Computed values

Within r2SCAN meta-GGA, Ti2GaAl3 in Cmmm is found to have a mean Bader basin volume (Ti) of 12.1 Å³, a mean Bader basin volume (Ga) of 20.2 Å³ and a mean Bader basin volume (Al) of 16.5 Å³. Within r2SCAN meta-GGA, Ti₄Co₃Zn in Pmmm is found to have a mean Bader basin volume (Ti) of 10.3 Å³, a mean Bader basin volume (Co) of 17.4 Å³ and a mean Bader basin volume (Zn) of 17.0 Å³. Within r2SCAN+rVV10, PdAlTe₂ in R3m is found to have a mean Bader basin volume (Pd) of 21.9 Å³, a mean Bader basin volume (Al) of 7.6 Å³ and a mean Bader basin volume (Te) of 36.1 Å³. La3SbS6 in Cmc21 was studied in r2SCAN+rVV10, where its mean Bader basin volume (La) equals 21.3 Å³, its mean Bader basin volume (Sb) equals 24.5 Å³ and its mean Bader basin volume (S) equals 30.4 Å³. Within r2SCAN+rVV10, ZrF₄ in Ccce is found to have a mean Bader basin volume (Zr) of 9.5 Å³ and a mean Bader basin volume (F) of 12.6 Å³. FePaSi₂O₈ in I-4m2 was studied in r2SCAN+U, where its mean Bader basin volume (Fe) equals 8.0 Å³, its mean Bader basin volume (Pa) equals 14.1 Å³, its mean Bader basin volume (Si) equals 2.8 Å³ and its mean Bader basin volume (O) equals 13.5 Å³. Within r2SCAN meta-GGA, HfPtZn2 in F-43m is found to have a mean Bader basin volume (Hf) of 13.1 Å³, a mean Bader basin volume (Pt) of 23.1 Å³ and a mean Bader basin volume (Zn) of 13.6 Å³. Hf₃Pt₁₂Zn in P4/mmm was studied in r2SCAN meta-GGA, where its mean Bader basin volume (Hf) equals 11.3 Å³, its mean Bader basin volume (Pt) equals 17.3 Å³ and its mean Bader basin volume (Zn) equals 10.2 Å³.